Within r2SCAN+SOC, hexagonal ScRuSi(10-10) surface (17.8 Å thin film) is found to have an average DOS within approximately ±0.2 eV of the Fermi level of 0.365 states/eV per atom.
Ti2TaC2N(10-10) surface (P-3m1) (5.3 Å thin film) was studied in GGA-PBEsol, where its average DOS within approximately ±0.2 eV of the Fermi level equals 0.527 states/eV per atom.
NbRu3Ni2Al4 (Amm2) was studied in r2SCAN+rVV10, where its average DOS within approximately ±0.2 eV of the Fermi level equals 0.472 states/eV per atom.
Within HSE12s, the (010) surface of Mg4La2IrRh (Amm2) (6.2 Å film) is found to have an average DOS within approximately ±0.2 eV of the Fermi level of 0.547 states/eV per atom.
Within r2SCAN meta-GGA, the (100) surface of ZrIrSi (Pnma) (6.5 Å film) is found to have an average DOS within approximately ±0.2 eV of the Fermi level of 0.720 states/eV per atom.
The (0001) surface of Ta2Co3Au2 (R-3m) (6.6 Å film) was studied in r2SCAN meta-GGA, where its average DOS within approximately ±0.2 eV of the Fermi level equals 0.524 states/eV per atom, its spin polarization P close to the Fermi level equals -26.34 % and its largest local spin magnetic moment μ_spin equals 1.840 μ_B.
Within DFT-LDA, CrCoPt2(100) surface (I4/mmm) (3.7 Å thin film) (remark: not the ground state) is found to have an average DOS within approximately ±0.2 eV of the Fermi level of 2.095 states/eV per atom, a spin polarization P close to the Fermi level of -6.82 % and a largest local spin magnetic moment μ_spin of 3.667 μ_B.
The (110) surface of CoGaGe (F-43m) (7.9 Å film) was studied in r2SCAN meta-GGA, where its average DOS within approximately ±0.2 eV of the Fermi level equals 0.680 states/eV per atom.